Simulation summary

| compound | symmetry | functional | result |
|---|---|---|---|
| Zr6Co16Al7 | Fm-3m | r2SCAN meta-GGA | average volume per atom 13.7 Å³ per atom |
| ZrRuAs | Pnma | r2SCAN meta-GGA | bare plasma frequency ωpl 2.84 eV; root-mean-square Fermi velocity 2.84 ×10⁵ m/s; product of resistivity and mean free path 18.4 ×10⁻¹⁶ Ω m²; smallest intraband plasma frequency 2.46 eV; ωp,max 3.31 eV; ρλ product along the best axis 14.6 ×10⁻¹⁶ Ω m² |
| Zn2MoO4(SeO3) | P21 | r2SCAN meta-GGA | r²SCAN bandgap excluding SOC 4.16 eV |
| C15H11N5O | P-1 | r²SCAN+rVV10 | ΔEf 0.08 eV atom⁻¹ |
| Y2CuAg | P4/mmm | r2SCAN meta-GGA | average volume per atom 22.4 Å³ per atom |
| UTe2I2 | C2/m | r²SCAN+rVV10 | mean Bader basin volume V_Bader of U 21.6 Å^3; mean Bader basin volume V_Bader of Te 40.9 Å^3; mean Bader basin volume V_Bader of I 44.2 Å^3 |
| CrRh4IrGa2 | P4/mmm | r2SCAN meta-GGA | bare plasma frequency ωpl 3.07 eV; root-mean-square Fermi velocity 3.08 ×10⁵ m/s; product of resistivity and mean free path 17.4 ×10⁻¹⁶ Ω m²; smallest intraband plasma frequency 2.69 eV; ωp,max 3.25 eV; ρλ product along the best axis 15.5 ×10⁻¹⁶ Ω m² |
| Ti2Rh2In3 | R-3m | r2SCAN meta-GGA | 3d-projected electron count per Ti site in the occupied bands 2.8; titanium 3d band centre (filled states only, Fermi level at zero) -1.99 eV; 4d-projected electron count per Rh site in the occupied bands 8.3; rhodium 4d band centre (filled states only, Fermi level at zero) -3.07 eV; 5s-projected electron count per In site in the occupied bands 1.0; indium 5s band centre (filled states only, Fermi level at zero) -6.66 eV |
| V2O3 | Pbca | r²SCAN+U shifted to the HSE06 gap | refractive index for 589 nm light polarised parallel to the a-axis 3.09; refractive index n along [010] at λ = 589 nm 2.99; index of refraction along c at a wavelength of 589 nm 2.73 |
| Tl3CuAu2Cl9 | P-3m1 | r²SCAN+rVV10 | DOS at EF with SOC 0.17 per eV per atom |
| pyrite-type CuS2 | - | r2SCAN meta-GGA | magnitude of e²qQ/h at the S site 29.9 MHz; highest S NQR frequency 14.9 MHz |
| NbIrGa | P-62m | r2SCAN meta-GGA | DOS at the Fermi level 0.37 per eV per atom |
| Co2ZnGa | I4/mmm | r2SCAN meta-GGA | PDOS(EF) of cobalt 3d orbitals per eV per atom of Co 0.90; PDOS(EF) of zinc 3d orbitals per eV per atom of Zn 0.030; PDOS(EF) of gallium 4s orbitals per eV per atom of Ga 0.018; PDOS(EF) of gallium 4p orbitals per eV per atom of Ga 0.14 |
| Nb4H3S8 | P-6m2 | r²SCAN+rVV10 | E_hull 6 meV per atom; atomisation energy per atom 4.96 eV atom⁻¹; theoretical density 4.33 g/cc |
| Mg3Pd2AuIn3 | P-62m | r2SCAN meta-GGA | reflectivity at 450 nm 64 %; reflectivity at 550 nm 65 %; reflectivity at 633 nm 68 %; reflectivity at 650 nm 68 % |
| Mn2Fe4GeSi | P-4m2 | r2SCAN meta-GGA | average net Bader charge per Mn atom 0.35 e; average net Bader charge per Fe atom 0.04 e; average net Bader charge per Ge atom -0.48 e; average net Bader charge per Si atom -0.38 e |